Compound	Space group	Case	Theory	Result
single Cd atom on S-deficient freestanding monolayer 1T-TiS2, one S atom removed from the top surface	-	where it lands from above	r2SCAN+rVV10	Bader charge of Cd 0.26 e; Hirshfeld moment of Cd 0.00 μB; net spin moment 1.96 μB; shortest Cd-Ti distance 3.02 Å
orthorhombic dimolybdenum carbide	Pbcn	interstitial Cd (Cd(i)) diffusion, axes a < c < b	DFT-r2SCAN	Bader charge of Cd (in the lowest state) -0.03 e; magnetic moment of Cd (in the lowest state) 0 μB; relaxation volume (in the lowest state) 20.5 Å³; shortest Cd-C distance (in the lowest state) 2.41 Å; shortest Cd-Mo distance (in the lowest state) 2.47 Å
sphalerite-type cadmium telluride	-	vacancy-P pair (V(Te)–P(Te)), charge +1, atom: Cd with 1 P at 2.46 Å and 2 Te at 2.82 Å, 2.5 Å from the defect	DFT-r2SCAN	Bader charge of Cd (ground state) 0.56 e; change in the Bader charge of Cd (from the perfect crystal) -0.04 e
hexagonal Ti2AlC	P63/mmc	Cd-for-C substitution	DFT-r2SCAN	Bader charge of Cd -0.87 e; magnetic moment of Cd 0 μB; relaxation volume 21.7 Å³; shortest Cd-Ti distance 2.47 Å; shortest Cd-C distance 3.07 Å